First-principles data

CCSD(T)//ωB97X-D3(BJ) predicts that the gas-phase dissociative ionization e⁻ + MoCpH → MoCp + H⁺ + 2 e⁻ (remark: not checked against measurements; some of this molecule's thresholds have a large triples correction; a ground state's spin is unsure) has a thermodynamic threshold energy at 0 K of 16.80 eV.
PBE0-D3(BJ)//ωB97X-D3(BJ) predicts that the gas-phase electron–AsCl2 collision process yielding the AsCl⁺ fragment ion, a neutral Cl atom and 2 free electrons (remark: not checked against measurements) has a thermodynamic threshold energy at 0 K of 12.20 eV.
B2GP-PLYP-D3(BJ)//ωB97X-D3(BJ) predicts that the gas-phase ion-pair formation e⁻ + Si(nPr)(OMe) → Si(OMe)⁺ + nPr⁻ + e⁻ (remark: not checked against measurements) has a thermodynamic threshold energy at 0 K of 9.18 eV.
ωB97M-V//ωB97X-D3(BJ) gives dissociative electron attachment to gas-phase SiCl3 yielding Cl⁻ and SiCl2 (remark: not checked against measurements) a thermodynamic threshold energy at 0 K of -0.88 eV.
B2GP-PLYP-D3(BJ)//ωB97X-D3(BJ) predicts that electron-attachment-induced dissociation of gaseous NBr into Br⁻ and a neutral nitrogen atom (remark: not checked against measurements) has a thermodynamic threshold energy at 0 K of -1.20 eV.
PBE0-D3(BJ)//ωB97X-D3(BJ) gives the gas-phase ion-pair formation e⁻ + AlBr2I → AlBrI⁺ + Br⁻ + e⁻ (remark: not checked against measurements) a thermodynamic threshold energy at 0 K of 8.24 eV.
B2GP-PLYP-D3(BJ)//ωB97X-D3(BJ) predicts that the electron-induced loss of a singly charged chlorine cation from gas-phase OsO2Cl2 leaving neutral OsO2Cl and 2 free electrons (remark: not checked against measurements) has a thermodynamic threshold energy at 0 K of 15.46 eV.
B2GP-PLYP-D3(BJ)//ωB97X-D3(BJ) predicts that the gas-phase dissociative ionization e⁻ + GeMe3(SMe) → GeMe3⁺ + SMe + 2 e⁻ (remark: not checked against measurements) has a thermodynamic threshold energy at 0 K of 9.65 eV.
PBE0-D3(BJ)//ωB97X-D3(BJ) gives electron attachment to an isolated SiCl(SH) molecule with dissociation into neutral SiCl and the SH⁻ anion (remark: not checked against measurements) a thermodynamic threshold energy at 0 K of 1.44 eV.
ωB97M-V//ωB97X-D3(BJ) predicts that the gas-phase dissociative electron attachment e⁻ + CF3CF2CHF2 → CHF2CFCF3⁻ + F (parent molecule: 1,1,1,2,2,3,3-heptafluoropropane) (remark: not checked against measurements) has a thermodynamic threshold energy at 0 K of 2.62 eV.
B2GP-PLYP-D3(BJ)//ωB97X-D3(BJ) gives the gas-phase dissociative electron attachment e⁻ + SiMe3I → SiMe3 + I⁻ (remark: not checked against measurements) a thermodynamic threshold energy at 0 K of 0.60 eV.
r2SCAN-D4//ωB97X-D3(BJ) predicts that the gas-phase dissociative ionization e⁻ + GeMe2Cl → GeMeCl⁺ + CH3 + 2 e⁻ (remark: not checked against measurements) has a thermodynamic threshold energy at 0 K of 10.33 eV.